Simulation summary

RuTi2Si2 (space group C2/m, #12) | DFT (r2SCAN) | theoretical energy gap: 0.00 eV